Calculated properties

CdAs2 (I4_122), -4.5% biaxial strain in the (110) plane by optPBE-vdW (remark: doubtful: the gap is so narrow that the bands may be crossed or inverted) → computed band gap 0.14 eV [observed: unstrained CdAs2 (I4122): band gap 1.0 eV (298 K)]
ZrTiGe2O8 (Immm) by PET-OMat-S (machine-learned potential) → V/N 10.9 Å³/atom
Ga4AlN2P3 (R3m) by r2SCAN (remark: without LO-TO splitting) → highest-frequency Γ mode without LO–TO splitting 701 cm⁻¹
ordered Sn0.5Si0.5O2 (Cmmm) by QSGW → computed min. direct gap 5.610 eV
Ag2TlPBr6 (R-3) by PBEsol → V/N 30.0 Å³/atom
Sr4SeTe2S (Cmmm) by LDA+SOC → ΔE_f -1.93 eV per atom
brownmillerite Ba2In2O5, +1.2% uniaxial strain along [100] by r2SCAN (remark: without LO-TO splitting) → highest-frequency Γ mode without LO–TO splitting 651 cm⁻¹
Sc4TiVNi6 (C2/m), at 5 GPa by PBEsol (remark: without LO-TO splitting) → highest-frequency Γ mode without LO–TO splitting 292 cm⁻¹